Calculated properties

* Ti5Pd (P4/mmm), +1.6% uniaxial strain along [001]: LDA density of electronic states g(E) within roughly 0.2 eV on either side of the Fermi level 1.304 states/eV per atom
* A15 PtNb3 (Pm-3n), -3% biaxial strain in the (110) plane: HSE06 density of electronic states g(E) within roughly 0.2 eV on either side of the Fermi level 0.896 states/eV per atom, E_strained − E_unstrained 35.88 meV per atom, mean in-plane normal stress in the tension-positive convention -11.63 GPa
* CrB-type MnB, +1.6% biaxial strain in the (010) plane: vdW-DF2 density of electronic states g(E) within roughly 0.2 eV on either side of the Fermi level 0.711 states/eV per atom, average vF 2.410 10⁵ m/s, spin polarization near EF 23.12 %, largest on-site spin moment 1.622 μB
* Co3PdSiGe3 (Cm), -2.4% biaxial strain in the (100) plane, other dimensions held: r2SCAN density of electronic states g(E) within roughly 0.2 eV on either side of the Fermi level 0.461 states/eV per atom, mean in-plane normal stress in the tension-positive convention -10.02 GPa
* Ga2Ir2ZrHfMg2 (P-4m2): HSE06 density of electronic states g(E) within roughly 0.2 eV on either side of the Fermi level 0.295 states/eV per atom
* Mn3Pd4In (I4/mmm): mBEEF (remark: not the ground state) density of electronic states g(E) within roughly 0.2 eV on either side of the Fermi level 0.327 states/eV per atom, spin polarization near EF -13.12 %, largest on-site spin moment 4.224 μB
* Zr2PbP (P63/mmc), -0.5% biaxial strain in the (10-10) plane: PBEsol (remark: doubtful: the average over energy may be far from the value at the Fermi level itself, and can even change the other way) density of electronic states g(E) within roughly 0.2 eV on either side of the Fermi level 0.692 states/eV per atom
* TaAsTe (P4/nmm), on the lattice of TaAsSe: r2SCAN density of electronic states g(E) within roughly 0.2 eV on either side of the Fermi level 0.679 states/eV per atom
* InAl2B2BiSb4 (Imm2): AM05 density of electronic states g(E) within roughly 0.2 eV on either side of the Fermi level 0.085 states/eV per atom
* AlRhU (P-62m), +2.25% uniaxial strain along [0001]: r2SCAN density of electronic states g(E) within roughly 0.2 eV on either side of the Fermi level 0.920 states/eV per atom, spin polarization near EF 40.67 %, largest on-site spin moment 2.178 μB; vs expt.: unstrained AlRhU (ZrNiAl type, P-62m): ordered moment = 0.94 μB (for U, polarized neutron diffraction)
* NbTaC2 (P-6m2), at 10 GPa: SCAN density of electronic states g(E) within roughly 0.2 eV on either side of the Fermi level 0.344 states/eV per atom, average vF 4.890 10⁵ m/s
* GaAl3N3Sb (Cm): r2SCAN+SOC density of electronic states g(E) within roughly 0.2 eV on either side of the Fermi level 0.264 states/eV per atom
* TiIrCuIn (F-43m): r2SCAN density of electronic states g(E) within roughly 0.2 eV on either side of the Fermi level 0.792 states/eV per atom, average vF 3.122 10⁵ m/s, Hill shear modulus 36.28 GPa, polycrystalline Young's modulus (Hill) 101.9 GPa, elastic stiffness constant C11 194.8 GPa, elastic stiffness constant C12 168.5 GPa
* Mn3Hf5 (P4/mmm): r2SCAN density of electronic states g(E) within roughly 0.2 eV on either side of the Fermi level 1.043 states/eV per atom
* W7V2 (P-3m1): HSE06 density of electronic states g(E) within roughly 0.2 eV on either side of the Fermi level 0.298 states/eV per atom
* CoGaF6 (R-3): MS0 density of electronic states g(E) within roughly 0.2 eV on either side of the Fermi level 0.618 states/eV per atom, spin polarization near EF -99.98 %, largest on-site spin moment 3.238 μB